Simulation summary

When substitutional tin on the indium site with additional hydrogen in the vicinity of the amorphous Al₂O₃/bixbyite In₂O₃(001) interface (3.7 Å into the bixbyite In2O3 from interface 1) is calculated with DFT-HSE06 (remark: one site in one model; shallow levels aren't counted), the stable defect charge q over the entire band gap of bixbyite-type In₂O₃ is 2 e.
When gaseous SnMeF⁺ (doublet, cation of: fluoro(methyl)tin) is calculated with ωB97X-D3(BJ), the Hirshfeld partial charge on tin is 0.97 e, the Hirshfeld fragment charge of the CH3 ligand is 0.26 e, the Hirshfeld partial charge on fluorine is -0.24 e, the Hirshfeld spin population on the Sn atom is 0.42, the Hirshfeld spin population on the methyl ligand is 0.53 and the Hirshfeld spin population on the F atom is 0.04.